Computed values

With r2SCAN, we obtain for the LaPdMnGe2(100) surface (I-4m2) (t_film = 4.2 Å) (remark: doubtful) a work function of 3.7 eV.

Calculations on the (100) surface of Ru3CoAl4 (I4/mmm) (4.2 Å film) with r2SCAN yield a work function of 4.7 eV.

With PBEsol, we obtain for a (101)-oriented slab of Ti2WSi2 (film thickness ~11 Å, plane indexed on the ordered lattice, Hf replacing the outermost Ti atoms) a work function of 3.8 eV.

Calculations on the Zr2ZnAl(010) surface (Amm2) (t_film = 10.1 Å) with PBEsol yield a work function of 3.4 eV.

Calculations on a (100)-oriented slab of Ti2Al3 (roughly 8 Å in thickness, a {110} face of the cubic parent, outermost aluminum substituted with germanium) with HISS yield a work function of 3.9 eV.

With rev-vdW-DF2, we obtain for a 2D sheet of TaWS3Se (Pm) (3 ML) (remark: doubtful) a work function of 5.7 eV.

Calculations on the MgScPtAu(110) surface (F-43m) (t_film = 4.6 Å) with PBEsol yield a work function of 3.8 eV.

Calculations on the hexagonal Na3P(10-10) surface (t_film = 12.8 Å) with LDA yield a work function of 3.1 eV.

Calculations on the ordered Ga0.5Al0.5As(11-20) surface (P-3m1) (t_film = 7.5 Å) with r2SCAN yield a work function of 5.6 eV.

Calculations on the Ba3Au2Ge4(001) surface (C2/m) (t_film = 9.0 Å) with r2SCAN yield a work function of 3.3 eV.

With HSE03, we obtain for the (11-20) surface of HfTaVC2 (R3m) (7.8 Å film) a work function of 3.2 eV.

With r2SCAN, we obtain for the Hf3CoGe2(001) surface (Pnma) (t_film = 15.4 Å) a work function of 4.2 eV.

Calculations on the Ni3AgSn3(010) surface (Cm) (t_film = 4.1 Å) with HISS yield a work function of 4.6 eV.

Calculations on a (010)-oriented slab of LaCo2Zn5 (film thickness ~7 Å, plane indexed on the ordered lattice, Ag replacing the outermost Zn atoms) with WC yield a work function of 3.8 eV.

With r2SCAN+SOC, we obtain for the Ti4MoC4(100) surface (I4/m) (t_film = 10.1 Å) a work function of 3.8 eV.

Calculations on the HfNb4N5(100) surface (I4/m) (t_film = 7.0 Å) with r2SCAN yield a work function of 3.1 eV.

Calculations on the (11-20) surface of BaAuO2 (R-3m) (4.2 Å film) with BEEF-vdW yield a work function of 4.9 eV.

Calculations on the Zr3Ir2PdAl3(10-10) surface (P-62m) (t_film = 6.2 Å) with HISS yield a work function of 3.7 eV.

With HISS, we obtain for a (001)-oriented slab of WCr (~12 Å thick, outermost W replaced by Ta) a work function of 4.5 eV.

Calculations on the (100) surface of LaPdAuGe2 (P4/nmm) (8.8 Å film) with vdW-DF-cx yield a work function of 3.9 eV.

Calculations on the SnGeSSe(100) surface (Pmmn) (t_film = 6.0 Å) with PBEsol (remark: doubtful) yield a work function of 4.3 eV.

With LDA, we obtain for the MgZrNi2(110) surface (Fm-3m) (t_film = 6.6 Å) a work function of 4.1 eV.

With LDA, we obtain for the Ca3WN3(0001) surface (P63/m) (t_film = 5.0 Å) a work function of 2.0 eV.

Calculations on the CoPd(11-20) surface (P-6m2) (t_film = 5.3 Å) with PBEsol yield a work function of 4.8 eV.